When HfCoGe (P4/nmm, No. 129) is calculated with TPSS, the near-Fermi-level density of states (DOS, window half-width ≈ 0.4 eV) is 0.664 states/eV per atom.
When the (110) SrMg4 surface (I4/m, No. 87) (slab thickness = 10.2 Å) is calculated with GGA-PBEsol, the calculated band gap is 0.00 eV.
When a Br_Se center (5-fold site) in SrYAgSe3 (Cmcm, No. 63) (site fraction 1/18) is calculated with r2SCAN-L (remark: doubtful: it includes the strain energy of another functional's geometry), the substitution energy E_sub is 0.86 eV.
We ran r²SCAN on the (100) theta-Al2O3 surface (slab thickness = 17.2 Å) and found that its average nearest-neighbor distance ⟨dNN⟩ is 1.783 Å, its film thickness (nucleus to nucleus) is 15.33 Å and its minimum atomic pair distance r_min is 1.744 Å.
We ran GGA-PBEsol on a Ca_Mg center (next to 2 Ag, 6 Au and 6 Mg) in Mg3Au2Ag2 (C2/m, No. 12) (site fraction 1/12) and found that its near-Fermi-level density of states (DOS, window half-width ≈ 0.4 eV) is 0.285 states/eV per atom.
We ran PET-OMAD-S (machine-learned potential) on Hf4SbAsP2 (P-6m2, No. 187) and found that its wavenumber of the lowest-lying optical phonon at the Brillouin zone centre (negative if imaginary) is 76.26 cm⁻¹.
When the (110) Ti2FePt surface (P4/mmm, No. 123) (slab thickness = 8.1 Å) is calculated with mBEEF (remark: doubtful: it includes the strain energy of another functional's geometry), the surface energy per unit area is 2.21 J/m^2.
We ran optPBE-vdW on an Ir_Co center in alpha′-CoFe (site fraction 1/16) (remark: doubtful: it includes the strain energy of another functional's geometry) and found that its substitution energy E_sub is 0.22 eV.